Calculated properties

- the transition state of the gas-phase ligand exchange SnCl2 + Si(CH3)3(N(CH3)2) → Sn(N(CH3)2)Cl + SiCl(CH3)3, singlet path: ωB97X-D3(BJ) breaking Sn–Cl bond length 2.62 angstrom, Sn–Cl Mayer BO (bond being broken) 0.45, breaking Si–N bond length 2.44 angstrom, Si–N Mayer BO (bond being broken) 0.29, forming Sn–N bond length 2.16 angstrom, Mayer bond order of the forming Sn-N bond 0.61